Relaxed structures from a DFT study of interstitial H in amorphous In-Ge oxide (In:Ge = 5:1)

They can include metastable forms and reference structures, such as a clean host or a free molecule. Learned potentials proposed many of the starting structures, and made any amorphous part.

A periodic cell (Ge10HIn50O95, charge -1), relaxed in HSE06:
156
Lattice="12.7206 0 0 0 12.7206 0 0 0 12.7206" pbc="T T T"
In 1.022 2.894 0.01
O 3.974 5.454 0.105
In 5.029 3.104 0.241
O 8.109 6.942 0.274
O 9.662 4.532 0.352
In 5.981 6.322 0.455
O 4.655 11.62 0.553
Ge 9.95 12.126 0.658
O 11.739 6.83 0.8
O 0.69 9.613 0.78
Ge 10.018 2.776 0.895
O 6.666 4.361 0.889
In 0.374 11.825 0.866
In 6.776 12.329 0.876
O 5.815 8.323 1.04
In 11.332 8.932 1.013
O 0.528 1.165 1.134
In 7.964 8.971 1.181
O 10.446 0.963 1.346
In 9.751 6.193 1.616
O 11.179 11.073 1.561
O 8.49 2.441 1.711
O 8.627 11.453 1.747
O 11.363 3.286 1.921
O 1.406 3.995 1.868
In 3.063 5.363 1.935
O 3.162 0.588 2.058
O 4.21 3.43 2.12
Ge 7.604 3.815 2.264
O 9.555 8.157 2.334
O 3.699 9.674 2.486
O 5.234 6.184 2.58
O 2.328 7.15 2.64
In 1.665 9.177 2.696
In 11.985 1.476 2.765
In 4.162 11.664 2.795
O 6.157 12.063 2.861
O 8.59 5.057 2.988
O 12.178 8.761 3.019
O 0.837 11.364 3.005
In 12.585 4.63 3.118
In 5.168 8.258 3.102
In 2.835 2.357 3.226
O 7.201 9.074 3.383
O 6.55 3.201 3.54
O 11.042 6.149 3.471
In 7.861 11.134 3.69
In 11.546 10.848 3.819
In 5.125 4.639 3.949
O 0.93 1.839 4.014
O 3.072 4.649 4.093
O 11.263 0.214 4.207
Ge 12.236 7.425 4.253
In 9.018 8.227 4.447
O 9.659 10.215 4.38
O 0.532 5.987 4.58
O 11.652 3.596 4.653
O 3.11 11.179 4.709
In 1.518 12.546 4.731
O 8.027 0.082 4.823
In 2.532 6.671 4.755
O 1.208 8.411 4.769
O 9.008 2.794 4.943
In 9.817 4.697 4.889
O 4.413 7.688 4.948
O 3.344 1.219 4.966
In 7.157 1.883 5.111
O 5.534 10.437 5.507
In 9.811 0.892 5.551
O 8.863 6.471 5.572
O 11.366 8.132 5.614
O 0.023 11.069 5.674
O 5.756 5.258 5.834
In 0.109 2.467 5.95
O 5.532 2.568 6.18
Ge 3.886 10.663 6.166
O 8.098 9.131 6.423
In 0.367 9.191 6.495
O 1.083 0.695 6.605
O 3.013 6.15 6.75
In 4.935 6.961 6.842
Ge 6.601 9.924 6.82
O 2.78 9.479 6.915
In 3.756 1.288 6.977
O 11.181 1.627 6.974
Ge 6.022 4.018 7.048
O 10.034 11.772 6.962
O 8.191 1.423 7.125
O 10.26 4.668 7.236
In 12.071 12.362 7.261
O 0.488 3.932 7.401
O 3.94 11.882 7.413
O 7.692 4.249 7.528
O 5.422 8.92 7.616
In 9.813 9.71 7.554
In 8.607 6.325 7.699
O 6.884 11.238 7.885
O 11.838 9.826 8.135
In 9.179 2.838 8.247
Ge 11.727 4.467 8.178
In 1.785 5.617 8.229
O 1.122 7.939 8.155
H 5.185 1.076 8.319
O 6.524 6.611 8.263
In 8.521 12.494 8.337
O 9.954 7.797 8.43
O 5.051 4.175 8.461
O 2.643 1.929 8.647
Ge 2.575 8.893 8.597
O 12.486 5.896 8.802
O 3.682 7.667 9.173
In 11.902 7.838 9.28
In 5.162 12.057 9.276
O 12.495 12.45 9.325
O 10.98 3.502 9.454
O 9.454 10.812 9.462
O 9.604 1.103 9.554
In 5.839 8.215 9.628
O 2.135 10.154 9.663
In 1.72 0.376 9.947
In 6.55 4.928 9.903
O 2.66 4.957 9.949
In 3.668 3.109 9.975
O 8.536 5.842 9.993
O 7.084 12.617 10.03
O 8.074 3.304 10.14
O 7.74 8.762 10.196
In 11.376 10.881 10.244
O 5.43 10.219 10.358
O 3.702 0.189 10.514
In 11.352 1.29 10.632
In 7.784 10.735 10.828
O 12.241 9.168 10.873
O 0.56 1.814 10.958
O 5.379 3.55 10.99
In 9.8 4.441 10.995
O 10.98 6.483 10.96
O 5.601 6.585 11.009
In 7.883 1.508 11.169
In 3.301 6.548 11.182
In 9.06 7.562 11.164
O 1.118 7.037 11.449
In 1.532 9.448 11.588
O 10.017 2.38 11.882
O 11.257 12.149 11.942
O 12.556 4.462 12.032
Ge 12.424 6.177 12.021
O 3.35 8.534 11.961
O 1.68 11.757 11.967
O 3.064 2.401 12.175
O 8.637 12.465 12.174
O 9.694 9.201 12.415
In 4.919 9.751 12.443
In 3.305 0.304 12.617
O 6.322 1.397 12.65
O 6.959 10.38 12.687

A periodic cell (Ge10In50O95), relaxed in r2SCAN:
155
Lattice="12.7206 0 0 0 12.7206 0 0 0 12.7206" pbc="T T T"
O 3.989 5.379 0.062
In 5.032 3.119 0.22
O 8.108 6.954 0.235
O 9.59 4.532 0.324
In 5.993 6.301 0.446
O 4.651 11.595 0.56
Ge 9.955 12.118 0.66
O 11.723 6.829 0.79
O 0.668 9.643 0.75
In 0.381 11.865 0.808
Ge 9.975 2.785 0.865
O 6.663 4.343 0.92
In 6.76 12.312 0.875
In 11.306 8.945 0.969
O 0.496 1.204 1.128
O 5.814 8.304 1.05
In 7.938 8.986 1.165
O 10.422 0.965 1.335
In 9.715 6.185 1.599
O 11.177 11.072 1.554
O 8.465 2.406 1.718
O 8.611 11.421 1.739
O 1.381 3.992 1.822
O 11.324 3.33 1.876
In 3.043 5.389 1.886
O 3.105 0.578 1.981
O 4.199 3.437 2.092
Ge 7.574 3.767 2.308
O 9.554 8.183 2.283
O 3.688 9.681 2.488
O 5.173 6.17 2.557
O 2.245 7.139 2.613
In 1.646 9.184 2.666
In 11.916 1.522 2.756
In 4.135 11.693 2.8
O 6.14 12.071 2.87
O 8.56 5.038 3
O 12.159 8.774 3.008
O 0.844 11.347 2.953
In 2.728 2.382 3.079
In 12.547 4.682 3.071
In 5.151 8.252 3.107
O 7.188 9.045 3.386
O 10.988 6.187 3.475
O 6.508 3.141 3.582
In 7.825 11.106 3.702
In 11.521 10.832 3.79
In 5.054 4.59 3.903
O 0.882 1.845 3.983
O 2.988 4.634 4.051
O 11.255 0.201 4.191
Ge 12.204 7.451 4.268
In 9.004 8.197 4.422
O 9.64 10.199 4.401
O 11.595 3.573 4.573
O 0.473 5.988 4.611
In 1.481 12.541 4.619
In 2.498 6.649 4.737
O 3.121 11.218 4.748
O 3.365 1.21 4.752
O 1.213 8.421 4.763
O 7.986 0.028 4.868
In 9.765 4.664 4.875
O 4.4 7.647 4.942
O 8.945 2.754 4.968
In 7.077 1.817 5.175
In 9.784 0.855 5.541
O 5.556 10.453 5.505
O 8.833 6.447 5.563
O 11.353 8.193 5.637
O 0.048 11.109 5.638
O 5.682 5.122 5.819
In 0.081 2.497 5.888
Ge 3.94 10.776 6.206
O 5.45 2.365 6.393
O 8.094 9.075 6.41
In 0.433 9.235 6.49
O 1.192 0.738 6.552
O 3.002 6.115 6.724
In 3.403 1.334 6.779
In 4.938 6.896 6.818
Ge 6.603 9.868 6.817
O 11.21 1.6 6.939
O 10.048 11.761 6.925
O 2.791 9.635 6.979
O 8.155 1.371 7.145
Ge 5.94 3.924 7.08
O 10.235 4.63 7.222
In 12.103 12.367 7.231
O 0.495 3.915 7.37
In 9.883 9.679 7.438
O 4.105 12.077 7.416
O 7.618 4.194 7.544
O 5.385 8.89 7.598
In 8.611 6.312 7.687
O 6.857 11.172 7.919
O 1.151 7.943 8.14
O 11.893 9.858 8.117
In 9.154 2.814 8.234
Ge 11.726 4.442 8.152
In 1.789 5.63 8.234
O 6.523 6.59 8.236
In 8.52 12.429 8.336
O 9.97 7.804 8.406
O 4.966 4.212 8.478
O 2.727 1.885 8.629
Ge 2.598 8.903 8.618
O 12.474 5.88 8.78
O 3.656 7.617 9.171
In 11.913 7.832 9.258
In 5.183 11.818 9.345
O 12.538 12.469 9.285
O 10.997 3.454 9.429
O 9.517 10.791 9.42
O 9.589 1.068 9.544
In 5.842 8.164 9.614
O 2.134 10.164 9.689
In 6.568 4.901 9.875
O 8.552 5.833 9.932
In 1.772 0.318 9.961
In 3.666 3.111 9.993
O 2.596 4.917 9.978
O 7.055 12.549 10.04
O 8.089 3.295 10.127
O 7.731 8.788 10.152
In 11.442 10.887 10.202
O 3.818 0.211 10.447
O 5.215 10.037 10.375
In 11.367 1.305 10.587
O 0.596 1.82 10.897
O 10.961 6.491 10.935
O 12.226 9.144 10.882
In 8.009 10.704 10.92
O 5.439 3.482 10.959
In 9.835 4.436 10.971
O 5.611 6.542 11.001
In 7.853 1.496 11.147
In 9.052 7.563 11.108
In 3.299 6.516 11.168
O 1.098 7.016 11.412
In 1.524 9.388 11.588
O 10.011 2.369 11.856
O 1.722 11.797 11.908
O 11.298 12.151 11.93
O 12.465 4.444 11.986
Ge 12.399 6.171 12.001
O 3.065 2.406 12.127
O 3.306 8.447 12.057
O 8.659 12.458 12.158
O 9.644 9.282 12.337
In 4.878 9.706 12.471
In 3.376 0.316 12.572
O 6.292 1.37 12.636
O 6.923 10.375 12.645
In 0.993 2.899 12.674

A periodic cell (Ge10HIn50O95, charge +1), relaxed in r2SCAN:
156
Lattice="12.7206 0 0 0 12.7206 0 0 0 12.7206" pbc="T T T"
In 3.292 0.42 0.023
In 0.93 2.95 -0.001
O 3.958 5.467 0.014
O 8.168 6.983 0.247
In 6.057 6.385 0.344
O 9.64 4.494 0.4
O 6.667 4.353 0.557
O 4.759 11.779 0.664
O 11.719 6.849 0.845
Ge 9.959 12.076 0.802
O 0.678 9.632 0.852
In 0.342 11.85 0.875
In 6.841 12.381 0.944
Ge 9.99 2.73 0.951
O 5.833 8.372 0.98
In 11.331 8.947 1.117
In 7.97 9.033 1.149
O 0.496 1.208 1.179
O 10.332 0.92 1.549
O 8.319 2.393 1.508
In 9.723 6.178 1.615
O 1.29 4.19 1.732
O 11.162 11.045 1.781
O 4.097 3.493 1.927
In 3.039 5.414 1.867
O 8.6 11.311 1.862
Ge 7.462 3.831 2.034
O 3.074 0.65 2.124
O 11.198 3.265 2.132
O 5.426 6.13 2.39
O 9.509 8.164 2.366
O 3.797 9.879 2.482
O 2.816 7.352 2.611
In 11.955 1.414 2.812
In 1.759 9.265 2.755
O 8.426 5.035 2.889
In 4.991 8.172 2.944
In 4.258 11.857 2.895
O 0.867 11.42 3.001
O 6.254 12.549 3.01
O 12.232 8.749 3.14
In 2.771 2.529 3.163
O 6.382 3.218 3.289
In 12.577 4.457 3.278
O 7.107 9.129 3.355
O 10.85 6.125 3.544
In 7.886 11.03 3.828
O 0.765 2.402 3.943
In 11.555 10.852 3.913
O 3.098 4.71 4.008
In 5.193 4.842 3.966
Ge 12.005 7.33 4.205
O 0.608 6.166 4.263
O 11.325 0.242 4.367
In 6.975 1.535 4.436
In 8.696 8.06 4.362
O 9.755 9.969 4.634
In 2.622 6.721 4.738
In 1.522 12.552 4.659
O 3.135 1.319 4.832
O 8.791 2.637 4.777
In 9.533 4.579 4.816
O 4.78 7.191 4.812
O 1.75 8.633 4.792
O 3.256 11.357 4.807
O 11.47 3.833 4.949
O 8.085 12.606 5
O 8.699 6.375 5.589
O 5.616 10.485 5.619
O 0.12 11.07 5.638
In 9.748 0.953 5.685
O 11.622 8.041 5.761
O 5.759 4.822 5.949
O 5.641 1.956 5.961
In -0.001 2.487 5.969
Ge 4.026 10.916 6.284
O 8.054 8.978 6.37
In 0.666 9.2 6.421
O 1.109 0.731 6.515
O 3.056 6.229 6.747
In 5.103 6.71 6.81
In 3.319 1.448 6.888
In 10.123 9.595 6.869
Ge 6.638 9.811 6.913
O 10.095 11.718 6.945
Ge 5.793 3.369 6.965
O 11.226 1.565 7.088
O 2.915 9.766 7.088
O 8.294 1.341 7.241
In 12.13 12.275 7.308
O 0.431 3.974 7.395
O 9.994 4.619 7.375
O 4.169 12.211 7.487
O 5.454 8.733 7.604
O 4.243 3.191 7.795
In 8.674 6.458 7.767
O 11.981 9.875 7.943
O 7.099 3.753 8.053
Ge 11.626 4.515 8.115
O 6.903 11.071 8.071
In 1.716 5.701 8.16
O 1.266 8.013 8.213
O 6.579 6.449 8.295
O 9.992 7.976 8.266
In 9.053 2.83 8.391
In 8.603 12.372 8.362
O 12.364 6.021 8.607
Ge 2.673 9.018 8.701
O 2.389 1.561 8.77
In 11.912 7.999 9.139
O 3.709 7.741 9.299
In 5.191 11.949 9.379
O 12.464 12.39 9.412
O 11.064 3.491 9.455
O 9.647 1.065 9.645
In 5.859 8.138 9.641
O 9.421 10.869 9.62
O 2.615 4.969 9.847
O 2.222 10.302 9.774
In 3.402 2.993 9.862
In 6.708 4.847 9.912
O 8.687 5.852 9.938
In 1.777 0.054 10.101
O 7.061 12.679 10.085
O 7.739 8.7 10.22
In 11.502 1.451 10.425
O 8.246 3.36 10.397
O 5.419 10.145 10.418
In 11.266 10.915 10.416
O 3.902 0.247 10.65
O 5.247 3.524 10.656
O 12.299 9.212 10.817
In 7.726 10.692 10.806
O 11.042 6.597 10.933
O 0.664 1.724 11.034
O 5.648 6.487 10.959
In 10.026 4.482 11.07
In 3.293 6.557 11.117
In 8.167 1.473 11.2
In 9.145 7.597 11.161
O 1.164 7.049 11.546
H 5.697 1.034 11.711
In 1.526 9.396 11.659
O 12.387 4.497 11.94
O 10.246 2.328 11.961
Ge 12.421 6.239 12.044
O 3.36 8.543 12.048
O 2.989 2.463 12.107
O 1.777 11.75 12.061
O 11.28 12.062 12.183
O 9.746 9.277 12.445
O 8.611 12.533 12.383
O 6.199 1.423 12.453
In 4.867 9.856 12.524
In 4.834 3.404 12.712
O 6.944 10.462 12.692

A periodic cell (Ge10HIn50O95, charge +1), relaxed in HSE06:
156
Lattice="12.7206 0 0 0 12.7206 0 0 0 12.7206" pbc="T T T"
In 3.304 0.401 0.032
In 0.936 2.942 0.017
O 3.946 5.481 0.018
In 6.048 6.389 0.344
O 8.155 6.979 0.257
O 9.657 4.502 0.395
O 6.648 4.356 0.558
O 4.754 11.735 0.656
O 11.706 6.863 0.825
Ge 9.956 12.085 0.819
O 0.675 9.637 0.851
In 0.337 11.848 0.892
In 6.83 12.354 0.923
Ge 9.995 2.738 0.951
O 5.831 8.377 0.982
In 7.977 9.026 1.148
In 11.33 8.951 1.135
O 0.506 1.2 1.202
O 8.333 2.422 1.518
O 10.336 0.929 1.553
In 9.729 6.184 1.609
O 1.287 4.194 1.736
O 11.165 11.051 1.802
O 8.607 11.288 1.843
O 4.072 3.486 1.917
In 3.03 5.404 1.87
Ge 7.463 3.85 2.022
O 3.121 0.648 2.13
O 11.21 3.263 2.122
O 5.445 6.135 2.393
O 9.499 8.151 2.377
O 3.791 9.868 2.542
O 2.82 7.341 2.611
In 11.958 1.424 2.813
In 1.761 9.254 2.759
O 8.437 5.042 2.875
In 4.984 8.162 2.94
In 4.271 11.838 2.892
O 0.878 11.421 3.016
O 6.26 12.524 2.981
O 12.248 8.743 3.133
In 2.777 2.519 3.174
O 6.39 3.242 3.279
In 12.58 4.455 3.279
O 7.12 9.144 3.358
O 10.876 6.12 3.52
In 7.907 11.038 3.804
O 0.76 2.427 3.942
In 11.568 10.87 3.916
O 3.119 4.718 3.998
In 5.199 4.857 3.965
O 0.619 6.164 4.249
Ge 12.019 7.323 4.188
O 11.335 0.256 4.363
In 7.003 1.562 4.411
In 8.694 8.075 4.362
O 9.776 9.975 4.624
In 2.628 6.716 4.734
In 1.528 12.542 4.679
O 8.799 2.66 4.801
In 9.539 4.593 4.793
O 4.781 7.184 4.809
O 1.761 8.627 4.793
O 3.281 11.399 4.834
O 3.091 1.347 4.864
O 11.468 3.849 4.947
O 8.126 12.641 4.923
O 8.724 6.386 5.58
O 0.124 11.076 5.643
In 9.753 0.963 5.684
O 11.639 8.039 5.735
O 5.617 10.495 5.659
O 5.674 1.96 5.922
In 12.71 2.496 5.963
O 5.737 4.813 5.95
O 8.064 9.009 6.35
Ge 4.034 10.934 6.307
In 0.667 9.197 6.403
O 1.095 0.736 6.522
O 3.053 6.224 6.743
In 5.1 6.699 6.803
In 10.135 9.594 6.839
In 3.271 1.433 6.915
Ge 5.781 3.35 6.945
Ge 6.648 9.807 6.925
O 10.097 11.709 6.958
O 11.235 1.553 7.069
O 2.937 9.784 7.112
O 8.317 1.323 7.246
In 12.124 12.277 7.312
O 0.404 3.98 7.396
O 9.98 4.618 7.407
O 4.178 12.226 7.507
O 5.489 8.702 7.601
O 4.241 3.143 7.777
In 8.679 6.459 7.766
O 11.984 9.858 7.906
O 7.063 3.721 8.06
Ge 11.614 4.525 8.129
In 1.702 5.715 8.147
O 6.92 11.056 8.087
O 1.271 8.015 8.191
O 9.996 7.974 8.228
O 6.587 6.425 8.279
In 9.019 2.833 8.391
In 8.615 12.366 8.371
O 12.358 6.033 8.597
Ge 2.667 9.013 8.706
O 2.382 1.573 8.809
In 11.905 8.015 9.109
O 3.712 7.749 9.303
In 5.188 11.948 9.396
O 12.452 12.398 9.418
O 11.059 3.506 9.469
O 9.642 1.081 9.644
In 5.871 8.113 9.63
O 9.424 10.895 9.658
O 2.621 4.994 9.821
O 2.204 10.269 9.793
In 3.397 3.025 9.851
In 6.699 4.84 9.904
O 8.67 5.843 9.945
In 1.753 0.089 10.144
O 7.058 12.665 10.092
O 7.75 8.672 10.212
In 11.488 1.489 10.408
O 8.228 3.345 10.392
O 5.434 10.127 10.401
In 11.266 10.932 10.44
O 3.884 0.202 10.662
O 5.223 3.546 10.661
O 12.287 9.218 10.78
In 7.705 10.663 10.772
O 11.025 6.569 10.935
O 5.649 6.484 10.958
O 0.627 1.725 11.06
In 9.993 4.479 11.069
In 3.284 6.567 11.12
In 8.166 1.459 11.198
In 9.14 7.579 11.184
O 1.149 7.054 11.542
H 5.692 1.032 11.705
In 1.506 9.378 11.659
O 10.235 2.335 11.963
O 12.424 4.5 11.956
Ge 12.41 6.235 12.039
O 3.351 8.55 12.043
O 2.986 2.443 12.103
O 1.759 11.774 12.078
O 11.266 12.034 12.215
O 8.602 12.566 12.419
O 6.186 1.409 12.452
O 9.752 9.234 12.468
In 4.881 9.835 12.493
In 4.814 3.411 12.711
O 6.961 10.445 12.668

A periodic cell (Ge10HIn50O95, charge +1), relaxed in r2SCAN:
156
Lattice="12.7206 0 0 0 12.7206 0 0 0 12.7206" pbc="T T T"
In 0.986 2.909 0.001
In 4.95 3.33 0.025
O 4.021 5.405 0.006
O 8.145 7.003 0.256
O 9.596 4.512 0.437
In 6.047 6.38 0.351
O 6.723 4.377 0.585
O 4.678 11.619 0.65
O 0.68 9.682 0.822
Ge 9.962 12.085 0.776
O 11.704 6.864 0.885
In 0.411 11.86 0.884
In 6.766 12.368 0.907
Ge 9.951 2.749 0.976
O 5.804 8.376 0.986
O 0.427 1.194 1.143
In 11.271 8.976 1.111
In 7.907 9.048 1.158
O 10.33 0.92 1.516
In 9.679 6.209 1.627
O 8.335 2.411 1.652
O 11.173 11.064 1.726
O 1.319 4.125 1.789
O 8.577 11.321 1.823
O 4.092 3.492 1.901
In 3.077 5.409 1.852
O 3.147 0.699 1.976
O 11.212 3.272 2.099
Ge 7.476 3.873 2.083
O 9.501 8.203 2.348
O 5.38 6.14 2.387
O 2.752 7.34 2.617
O 3.752 9.87 2.593
In 11.917 1.43 2.824
In 1.737 9.289 2.837
O 8.426 5.083 2.943
In 4.181 11.867 2.873
In 4.96 8.183 2.953
O 0.87 11.434 3.015
O 6.205 12.516 2.99
In 2.79 2.502 3.128
O 12.235 8.78 3.142
In 12.515 4.585 3.159
O 6.353 3.264 3.296
O 7.094 9.132 3.345
O 10.854 6.175 3.566
In 7.886 11.04 3.797
In 11.55 10.879 3.92
O 0.845 2.043 3.983
O 3.094 4.696 4.007
In 5.181 4.881 3.997
Ge 12.01 7.386 4.248
O 11.221 0.23 4.345
In 6.953 1.529 4.323
O 0.58 6.185 4.293
In 8.686 8.075 4.362
O 9.753 9.98 4.613
In 2.6 6.705 4.737
In 1.502 12.664 4.684
O 3.273 1.335 4.819
O 8.749 2.668 4.812
O 11.531 3.741 4.782
O 4.754 7.181 4.809
O 3.155 11.37 4.847
In 9.584 4.572 4.856
O 1.736 8.626 4.866
O 8.035 12.619 4.975
O 8.721 6.384 5.569
O 5.518 10.492 5.605
In 9.678 0.961 5.685
O 0.084 11.094 5.673
O 11.634 8.106 5.803
O 5.748 2.037 5.937
O 5.872 4.898 5.928
In 0.032 2.52 5.961
O 8.03 9.028 6.311
Ge 3.96 10.98 6.321
In 0.689 9.268 6.498
O 1.092 0.773 6.561
O 3.058 6.166 6.724
In 3.596 1.579 6.834
In 5.075 6.716 6.823
Ge 6.06 3.446 6.922
In 10.099 9.6 6.89
Ge 6.591 9.823 6.854
O 10.096 11.725 6.943
O 11.164 1.656 7.044
O 8.267 1.305 7.299
O 0.429 4.043 7.343
O 10.098 4.649 7.272
O 2.847 9.916 7.281
In 12.097 12.391 7.264
O 4.219 12.296 7.474
O 5.436 8.726 7.563
In 8.656 6.342 7.723
O 4.581 3.258 7.86
O 7.414 3.937 7.916
O 6.894 11.056 8.027
Ge 11.645 4.504 8.143
O 11.951 9.856 8.063
In 1.72 5.737 8.164
O 9.941 7.921 8.223
O 1.255 8.006 8.232
O 6.561 6.469 8.306
In 9.185 2.743 8.415
In 8.604 12.325 8.406
O 2.461 1.889 8.594
O 12.399 5.963 8.753
Ge 2.647 9.009 8.836
In 11.839 7.912 9.111
O 3.706 7.687 9.265
O 11.008 3.49 9.444
In 5.252 11.876 9.374
O 12.556 12.448 9.351
In 5.887 8.182 9.602
O 9.596 10.834 9.578
O 9.582 1.021 9.723
In 3.581 3.11 9.813
O 2.685 4.997 9.806
In 1.751 0.492 9.943
In 6.754 4.879 9.879
O 8.682 5.846 9.921
O 2.024 10.078 10.054
O 7.1 12.527 10.117
In 11.532 10.817 10.203
O 7.723 8.797 10.277
O 5.071 10.033 10.311
O 3.819 0.238 10.433
O 8.196 3.322 10.384
In 11.354 1.198 10.732
O 5.375 3.558 10.691
O 12.155 9.001 10.895
O 0.532 1.844 10.976
O 5.695 6.532 10.955
O 10.954 6.48 11.012
In 8.126 10.72 11.005
In 9.966 4.414 11.088
In 3.422 6.482 11.089
In 9.094 7.576 11.148
In 7.845 1.478 11.211
H 2.216 11.29 11.498
O 1.144 6.803 11.617
In 1.387 8.9 11.754
O 10.128 2.349 11.995
O 3.027 2.5 11.993
O 1.842 12.05 11.985
O 12.317 4.396 12.07
Ge 12.331 6.123 12.105
O 3.339 8.364 12.141
O 11.323 12.052 12.071
O 8.637 12.528 12.335
O 9.646 9.332 12.436
In 4.851 9.766 12.417
In 3.707 0.545 12.577
O 6.052 1.357 12.573
O 6.898 10.46 12.628

A periodic cell (Ge10HIn50O95, charge +1), relaxed in HSE06:
156
Lattice="12.7206 0 0 0 12.7206 0 0 0 12.7206" pbc="T T T"
In 0.983 2.894 0.016
In 4.938 3.331 0.013
O 4.014 5.421 0.01
O 8.135 6.995 0.27
O 9.611 4.518 0.439
In 6.04 6.376 0.355
O 6.704 4.373 0.598
O 4.684 11.603 0.643
O 0.673 9.674 0.81
Ge 9.959 12.09 0.771
O 11.687 6.871 0.871
In 0.403 11.842 0.896
In 6.765 12.359 0.904
Ge 9.956 2.759 0.978
O 5.802 8.37 0.989
In 11.266 8.971 1.129
O 0.437 1.171 1.153
In 7.912 9.035 1.163
O 10.335 0.927 1.498
In 9.679 6.207 1.632
O 8.347 2.429 1.654
O 11.176 11.067 1.719
O 1.321 4.116 1.802
O 8.592 11.327 1.812
O 4.075 3.476 1.879
In 3.079 5.392 1.857
O 3.18 0.687 1.992
O 11.22 3.261 2.101
Ge 7.475 3.876 2.084
O 5.397 6.139 2.395
O 9.494 8.187 2.362
O 2.768 7.33 2.613
O 3.752 9.862 2.621
In 11.919 1.423 2.811
In 1.743 9.277 2.831
O 8.435 5.075 2.937
In 4.95 8.17 2.945
In 4.205 11.849 2.867
O 0.876 11.422 3.019
O 6.217 12.502 2.977
In 2.805 2.492 3.133
O 12.248 8.775 3.131
In 12.517 4.582 3.157
O 6.359 3.274 3.303
O 7.112 9.158 3.34
O 10.878 6.168 3.55
In 7.908 11.06 3.775
In 11.568 10.892 3.914
O 0.843 2.031 3.974
O 3.123 4.705 3.996
In 5.196 4.897 4.006
Ge 12.026 7.381 4.228
O 11.22 0.229 4.321
In 6.977 1.557 4.347
O 0.597 6.189 4.263
In 8.681 8.099 4.363
O 9.778 9.989 4.601
In 2.609 6.704 4.731
In 1.512 12.673 4.676
O 3.252 1.374 4.844
O 8.772 2.683 4.823
O 11.546 3.767 4.79
O 4.76 7.181 4.809
In 9.593 4.583 4.855
O 1.743 8.622 4.855
O 3.177 11.409 4.856
O 8.07 12.645 4.93
O 8.733 6.404 5.559
O 5.51 10.497 5.637
In 9.699 0.968 5.683
O 0.094 11.108 5.672
O 11.656 8.107 5.774
O 5.762 2.024 5.946
In 0.039 2.523 5.947
O 5.844 4.888 5.946
O 8.038 9.076 6.29
Ge 3.96 10.993 6.331
In 0.692 9.272 6.471
O 1.115 0.783 6.553
O 3.051 6.18 6.723
In 5.072 6.72 6.822
In 3.525 1.557 6.86
Ge 6.005 3.431 6.93
In 10.116 9.615 6.853
Ge 6.599 9.837 6.864
O 11.202 1.632 7.01
O 10.113 11.726 6.962
O 8.316 1.301 7.3
O 0.401 4.042 7.344
O 10.066 4.66 7.269
O 2.862 9.915 7.28
In 12.117 12.399 7.265
O 4.212 12.298 7.491
O 5.477 8.711 7.569
In 8.661 6.374 7.72
O 4.511 3.233 7.832
O 7.334 3.877 7.964
O 11.954 9.85 8.03
O 6.899 11.068 8.032
Ge 11.615 4.516 8.129
In 1.7 5.74 8.144
O 9.947 7.939 8.179
O 1.259 8.009 8.204
O 6.573 6.459 8.291
In 9.138 2.755 8.446
In 8.617 12.329 8.411
O 2.45 1.871 8.65
O 12.377 5.982 8.708
Ge 2.64 9.001 8.822
In 11.837 7.929 9.066
O 3.717 7.707 9.267
O 10.969 3.516 9.426
In 5.244 11.873 9.388
O 12.556 12.433 9.355
In 5.907 8.175 9.603
O 9.582 10.862 9.612
O 9.57 1.036 9.735
In 3.551 3.148 9.806
O 2.677 5.035 9.788
In 6.75 4.881 9.88
O 8.673 5.845 9.921
In 1.736 0.493 9.995
O 2.033 10.056 10.052
O 7.09 12.528 10.115
In 11.518 10.815 10.195
O 7.745 8.775 10.284
O 5.143 10.032 10.329
O 8.175 3.317 10.414
O 3.793 0.171 10.463
O 5.337 3.591 10.683
In 11.33 1.173 10.76
O 12.156 9 10.842
O 0.496 1.821 11.009
O 5.695 6.536 10.956
O 10.941 6.451 11.021
In 8.086 10.71 10.993
In 9.95 4.411 11.091
In 3.426 6.499 11.09
In 7.834 1.463 11.215
In 9.095 7.558 11.178
H 2.207 11.285 11.522
O 1.128 6.815 11.619
In 1.375 8.897 11.742
O 10.14 2.367 12.001
O 3.018 2.479 11.988
O 1.831 12.036 12.01
O 12.353 4.4 12.088
Ge 12.324 6.121 12.106
O 3.333 8.381 12.123
O 11.301 12.042 12.069
O 8.624 12.531 12.34
In 4.862 9.755 12.414
O 9.655 9.291 12.46
In 3.711 0.533 12.589
O 6.046 1.35 12.572
O 6.913 10.448 12.644
